PbHgSe2 (space group Cm) was studied in r2SCAN+rVV10, where its CBM effective mass equals 0.52 m_0. Within PBEsol, Rh₅B₄ (space group P6₃/mmc, hexagonal) ((10-10) plane strained biaxially by +2.4%, remaining dimensions unchanged) is found to have a strain energy of 21.30 meV per atom and a mean biaxial stress (tension positive) of 12.65 GPa. Nb₂CN (space group P-3m1, trigonal) ((0001) plane strained biaxially by +2%, remaining dimensions unchanged) was studied in PET-OMat-S (machine-learned potential), where its strain energy equals 18.19 meV per atom and its mean biaxial stress (tension positive) equals 12.37 GPa. Within PBEsol, SnGe₆Si (space group R3m, rhombohedral) (biaxially strained by +2% in the (11-20) plane) is found to have a lattice parameter a of 4.124 Å, a cell length c of 40.67 Å, a theoretical density of 4.919 g/cc, an average nearest-neighbour interatomic distance of 2.485 Å, a smallest first-neighbour distance of tin of 2.555 Å and a distance from tin to the furthest atom in its first coordination sphere of 2.686 Å. Within r2SCAN, HfTaC₂ (space group P4/mmm, tetragonal) is found to have a bulk modulus K of 292 GPa. Within r2SCAN, CaC2-type LaC₂ is found to have a density of electronic states g(E) within roughly 0.2 eV on either side of the Fermi level of 0.325 states/eV per atom and an average band velocity magnitude at E_F of 7.486 10⁵ m/s. Within WC, Fe2Co2PdPtMnNi (space group R3m) is found to have a magnetic moment of 1.7 μB per atom. Within MACE-MPA-0 (machine-learned potential), Pd₃Co₅Si₈ (space group Cm, monoclinic) (+2% uniaxial deformation along [100]) is found to have a strain energy of 1.568 meV per atom and a uniaxial stress (+ tensile, − compressive) of 2.062 GPa. Within GFN1-xTB (tight binding), SnSi₅ (space group P3m1, trigonal) is found to have a volume of 23 A^3/atom. SrCaTi₂O₆ (space group P4mm, tetragonal) ((001) plane strained biaxially by +3.6%, remaining dimensions unchanged) was studied in r2SCAN (remark: doubtful), where its orientationally averaged effective hole mass (harmonic average) equals 1.296 m_0. TiNbAl₆ (space group C2/m, monoclinic) (biaxially strained by +2% in the (100) plane) was studied in WC, where its density of electronic states g(E) within roughly 0.2 eV on either side of the Fermi level equals 0.353 states/eV per atom. Within PBEsol+SOC, NbWO₄ (space group Cmmm, orthorhombic) is found to have a density of electronic states g(E) within roughly 0.2 eV on either side of the Fermi level of 0.491 states/eV per atom.